formula	space group	system	method	vacuum work function [eV]
Sc2S	P4/nmm	(100) surface, ending in Sc2S over Sc2S	DFT (r2SCAN)	3.13
Sc2RuAu	P4/mmm	(101) surface, ending in Sc over Au	DFT (r2SCAN)	3.12
C15 YIr₂(110) surface	-	outermost layer Ir, subsurface YIr	DFT (r2SCAN)	4.43
hexagonal YMgZn(101̄0) surface	P6̄2m	outermost layer Mg, subsurface Zn	DFT (r2SCAN)	3.66
Ta6Zn7	R-3m	(10-11) surface, ending in half a plane of Zn over 2 Zn	DFT (r2SCAN)	4.45
tetragonal Sc₅Ir₄Ag(100) surface	P4/mmm	outermost layer Ir₄Ag, subsurface 5 Sc	DFT (r2SCAN)	4.21
Ni3Sn	Pmmn	(010) surface, ending in NiSn over 2 Ni	DFT (r2SCAN)	4.26
C15 HfNi2	Fd-3m	(110) surface, ending in Ni over HfNi	DFT (r2SCAN)	4.21
ScRhGe	P-62m	(0001) surface, ending in Rh3Ge2 over Sc3Ge	DFT (r2SCAN)	4.75
covellite CuS	P63/mmc	(10-10) surface, ending in Cu (out of Cu3S) over Cu2S (out of Cu3S) and 4 S	DFT (r2SCAN)	5.19
tetragonal Zr₂TiZn₃(101) surface	P4/mmm	outermost layer Zn, subsurface Zr	DFT (r2SCAN)	3.89
Nb4Co4Si7	I4/mmm	(110) surface, ending in 2 Si over Nb	DFT (r2SCAN)	4.83
ErAgPb	P-62m	(10-10) surface, ending in ErAgPb over Ag	DFT (r2SCAN)	3.53
HgInAsSe	R3m	(0001) surface, ending in Hg over Se	r2SCAN+rVV10	4.56
HfZrAs2Te2	Imm2	(011) surface, ending in Te over As and Zr	DFT (r2SCAN)	5.06
Ba2Ag4In3Sn	P-4m2	(001) surface, ending in Ba over Ag	DFT (r2SCAN)	2.01